{"compound": "Ta2WMoSe8", "space_group": "P3m1", "system": "+1.5% uniaxial strain along [11-20]", "method": "PBE+D3(BJ)", "electronic density of states near the Fermi level (within about 0.4 eV) [states/eV per atom]": 0.352, "elastic strain energy [meV per atom]": 2.056, "uniaxial stress σ (positive in tension) [GPa]": 2.232}
{"compound": "rhombohedral Co3NiSi8", "space_group": "R-3m, #166", "system": "uniaxial strain ε = -0.5% along [11-20]", "method": "PBE", "electronic density of states near the Fermi level (within about 0.4 eV) [states/eV per atom]": 0.277, "elastic strain energy [meV per atom]": 0.201, "uniaxial stress σ (positive in tension) [GPa]": -0.943}
{"compound": "monoclinic Ti6CN5", "space_group": "C2/m, #12", "system": "biaxially strained by +1.5% in the (001) plane", "method": "PBEsol", "electronic density of states near the Fermi level (within about 0.4 eV) [states/eV per atom]": 0.396}
{"compound": "monoclinic W2Nb2Se7Te", "space_group": "Pm, #6", "system": "ε_biax = +3% in the (001) plane, all other strains zero", "method": "PBE+D3(BJ)", "electronic density of states near the Fermi level (within about 0.4 eV) [states/eV per atom]": 0.463, "elastic strain energy [meV per atom]": 21.89, "mean in-plane stress σ_∥ (positive = tensile) [GPa]": 5.320}
{"compound": "La3TiAl2O9", "space_group": "P4/mmm", "method": "PBE", "electronic density of states near the Fermi level (within about 0.4 eV) [states/eV per atom]": 0.202, "spin polarisation of the electronic states near the Fermi level [%]": 29.18, "largest on-site spin moment [μB]": 0.512}
{"compound": "Cd6SnSe7", "space_group": "I4/mmm", "method": "PBE", "remark": "doubtful", "electronic density of states near the Fermi level (within about 0.4 eV) [states/eV per atom]": 0.138}
{"compound": "monoclinic HfTi7Si7Ge", "space_group": "Pm, #6", "system": "pressure: 3 GPa", "method": "PBEsol", "electronic density of states near the Fermi level (within about 0.4 eV) [states/eV per atom]": 0.378}
{"compound": "spinel CoNi2S4", "space_group": "Fd-3m, #227", "system": "pressure: 12 GPa", "method": "PBEsol", "electronic density of states near the Fermi level (within about 0.4 eV) [states/eV per atom]": 0.441}
{"compound": "hexagonal AlBP2", "space_group": "P-6m2, #187", "system": "pressure: 4.5 GPa", "method": "PBEsol+D3(BJ)", "electronic density of states near the Fermi level (within about 0.4 eV) [states/eV per atom]": 0.282}
{"compound": "orthorhombic NbRu2IrO8", "space_group": "Cmm2, #35", "method": "revTPSS", "electronic density of states near the Fermi level (within about 0.4 eV) [states/eV per atom]": 0.466}
{"compound": "tetragonal BaSr2Nb3O9", "space_group": "P4/mmm, #123", "system": "biaxially strained by +0.8% in the (110) plane", "method": "SCAN", "remark": "doubtful", "electronic density of states near the Fermi level (within about 0.4 eV) [states/eV per atom]": 0.245}
{"compound": "Au3InSn4", "space_group": "P-3m1", "system": "-1.5% biaxial strain in the (11-20) plane", "method": "PBEsol", "electronic density of states near the Fermi level (within about 0.4 eV) [states/eV per atom]": 0.413, "elastic strain energy [meV per atom]": 2.332, "mean in-plane stress σ_∥ (positive = tensile) [GPa]": -1.014}
{"compound": "monoclinic SbGaNAs", "space_group": "Pm, #6", "method": "PBEsol", "electronic density of states near the Fermi level (within about 0.4 eV) [states/eV per atom]": 0.221}
{"compound": "trigonal Hf3Nb3Al2C4", "space_group": "P-3m1, #164", "system": "uniaxial strain ε = -0.75% along [0001]", "method": "revPBE", "electronic density of states near the Fermi level (within about 0.4 eV) [states/eV per atom]": 0.318}
{"compound": "trigonal SnCd2Zn3O6", "space_group": "P3m1, #156", "method": "LDA", "electronic density of states near the Fermi level (within about 0.4 eV) [states/eV per atom]": 0.076}
{"compound": "trigonal AuSbAsCl", "space_group": "P3m1, #156", "system": "pressure: 2 GPa", "method": "LDA", "electronic density of states near the Fermi level (within about 0.4 eV) [states/eV per atom]": 0.463}
{"compound": "hexagonal Ti3AlC2", "space_group": "P63/mmc, #194", "method": "r2SCAN", "electronic density of states near the Fermi level (within about 0.4 eV) [states/eV per atom]": 0.298, "polycrystalline shear modulus in the Voigt-Reuss-Hill approximation [GPa]": 138.7, "Hill-averaged Young's modulus [GPa]": 326.5, "elastic modulus C11 [GPa]": 379.2, "elastic modulus C12 [GPa]": 80.09, "elastic modulus C13 [GPa]": 70.88, "experiment": "shear modulus = 124 GPa, Young's modulus = 300 GPa (312 MAX phase)"}
{"compound": "orthorhombic VNb2TaO8", "space_group": "Cmmm, #65", "method": "PBEsol", "electronic density of states near the Fermi level (within about 0.4 eV) [states/eV per atom]": 0.418, "spin polarisation of the electronic states near the Fermi level [%]": 31.27, "largest on-site spin moment [μB]": 1.593}
{"compound": "NiAgAl3", "space_group": "P3m1", "system": "+3.6% biaxial strain in the (0001) plane", "method": "LDA", "electronic density of states near the Fermi level (within about 0.4 eV) [states/eV per atom]": 0.219, "elastic strain energy [meV per atom]": 31.41, "mean in-plane stress σ_∥ (positive = tensile) [GPa]": 8.790}
{"compound": "rhombohedral LaIr3", "space_group": "R-3m, #166", "method": "PBEsol", "electronic density of states near the Fermi level (within about 0.4 eV) [states/eV per atom]": 0.894}
{"compound": "monoclinic HfTiV2O8", "space_group": "P2, #3", "system": "pressure: 1.5 GPa", "method": "r2SCAN", "electronic density of states near the Fermi level (within about 0.4 eV) [states/eV per atom]": 0.260, "spin polarisation of the electronic states near the Fermi level [%]": 99.93, "largest on-site spin moment [μB]": 1.088}
{"compound": "orthorhombic IrCu3Al8", "space_group": "C222, #21", "system": "biaxially strained by +2% in the (001) plane", "method": "r2SCAN", "electronic density of states near the Fermi level (within about 0.4 eV) [states/eV per atom]": 0.380, "mean in-plane stress σ_∥ (positive = tensile) [GPa]": 3.739}
{"compound": "monoclinic ZrTiGe2Si2", "space_group": "P2, #3", "system": "biaxially strained by +1% in the (001) plane", "method": "PBE", "electronic density of states near the Fermi level (within about 0.4 eV) [states/eV per atom]": 0.383, "elastic strain energy [meV per atom]": 2.377, "mean in-plane stress σ_∥ (positive = tensile) [GPa]": 2.393}
{"compound": "hexagonal CrAl5", "space_group": "P6322, #182", "system": "ε_biax = +1.5% in the (0001) plane, all other strains zero", "method": "SCAN", "electronic density of states near the Fermi level (within about 0.4 eV) [states/eV per atom]": 0.314}
{"compound": "orthorhombic ordered Hf0.375Ti0.625N", "space_group": "Pmmm, #47", "method": "LDA (VWN)", "electronic density of states near the Fermi level (within about 0.4 eV) [states/eV per atom]": 0.418}
{"compound": "MoSn3S8", "space_group": "R-3m", "system": "-1.2% biaxial strain in the (11-20) plane", "method": "rev-vdW-DF2", "remark": "doubtful: differences from other cells or methods may come from unequal k-meshes, smearings or other settings", "electronic density of states near the Fermi level (within about 0.4 eV) [states/eV per atom]": 0.423, "spin polarisation of the electronic states near the Fermi level [%]": 24.46, "largest on-site spin moment [μB]": 0.971}
{"compound": "hexagonal SrAlSn", "space_group": "P63/mmc, #194", "system": "in the unit cell of SrGaSn", "method": "r2SCAN", "electronic density of states near the Fermi level (within about 0.4 eV) [states/eV per atom]": 0.233}
{"compound": "VNi3Si8", "space_group": "Cmmm", "method": "PBE", "electronic density of states near the Fermi level (within about 0.4 eV) [states/eV per atom]": 0.437}
{"compound": "rhombohedral MgTc4O8", "space_group": "R-3m, #166", "method": "PBE", "electronic density of states near the Fermi level (within about 0.4 eV) [states/eV per atom]": 0.342}
{"compound": "trigonal PtNi3GeSi", "space_group": "P3m1, #156", "method": "TPSS", "electronic density of states near the Fermi level (within about 0.4 eV) [states/eV per atom]": 0.488}
{"compound": "monoclinic WV3SeTe7", "space_group": "Pm, #6", "system": "in the unit cell of WMo3SeTe7", "method": "r2SCAN+rVV10", "electronic density of states near the Fermi level (within about 0.4 eV) [states/eV per atom]": 0.699}
{"compound": "hexagonal YFe3GaBi", "space_group": "P-6m2, #187", "method": "PBEsol", "electronic density of states near the Fermi level (within about 0.4 eV) [states/eV per atom]": 0.659, "largest on-site spin moment [μB]": 2.061}